Calculated properties

r2SCAN predicts that KCuPO₄ (Cmce) has a net magnetic moment μ of 0.00 μ_B/atom.
r2SCAN predicts that Hf₂Cu (C2/m) has an imaginary dielectric function ε2 (interband only) at 3 eV of 13 and an imaginary dielectric function ε2 (interband only) at 5 eV of 7.9.
r2SCAN predicts that SrPt3Ge2 (P6/mmm) has a Sr-site Vzz of 1.25 ×10²¹ V/m², an electric field gradient asymmetry η at the strontium nucleus of 0.00, an absolute value of the nuclear quadrupole coupling constant of strontium of 9.24 MHz, a highest-frequency Sr NQR line of 1.54 MHz, a Ge-site Vzz of -7.80 ×10²¹ V/m² and an electric field gradient asymmetry η at the germanium nucleus of 0.00.
r2SCAN predicts that SrRu₂Ge₂B (P4/mmm) has an E_f of -0.47 eV per atom.